ZnCo8V12Si3 (No. 166) by r²SCAN → enthalpy of formation -0.20 eV/atom
Cu3ZnTi24Se48I (Pm) by r2SCAN+rVV10 → total magnetic moment per atom 0.00 Bohr magnetons per atom
Ta4BeB7 (P63/mmc), (11-23) surface by r²SCAN → specific surface energy 2.69 J/m²
W5N8 (No. 194) by r²SCAN → G 128 GPa, Young's modulus E 327 GPa
PdAuRe2N4 (P-6m2) by r²SCAN → cell volume per atom 11.4 Å^3/atom
ordered Mg0.25Hg0.5Cd0.25Ge0.5Si0.5P2 (No. 81) by r²SCAN → enthalpy of formation -0.21 eV/atom
Cr2Bi4Ca3O19 (No. 148) by r2SCAN+rVV10 → total magnetic moment per atom 0.00 Bohr magnetons per atom
SmTiGe (P4/nmm) by r²SCAN (remark: 4f moments left out) → total magnetic moment per atom 0.15 Bohr magnetons per atom
Zr3Y4N8 (No. 213) by r²SCAN → cell volume per atom 14.3 Å^3/atom
LiFeTiO4 (Pnma) by r2SCAN+U → largest site-resolved magnetic moment 3.97 Bohr magnetons, magnetisation μ_0M 0.00 T, energy of the lowest non-ferromagnetic order relative to the ferromagnetic state -103 meV per magnetic atom [measured: LiFeTiO4 (spinel, Fd-3m): saturation moment per atom 0.011 μB (not the sample quenched from 1000 C)]
(0 1 0)-oriented Ga18GdB5N24 surface (No. 1) by r²SCAN → specific surface energy 1.39 J/m²
Fe2NiPt2Al (P2/m) by r²SCAN → G 92 GPa, Young's modulus E 238 GPa
Zn2Be8PoTe9 (Pm) by HSE06 with spin-orbit coupling → calculated band gap 1.38 eV
Ir9LaCs10O30 (No. 166) by r²SCAN → cell volume per atom 17.8 Å^3/atom
Ta9Zr4C11 (No. 1) by r²SCAN → cell volume per atom 12.6 Å^3/atom
AgLaO2 (No. 166) by r²SCAN → cell volume per atom 19.4 Å^3/atom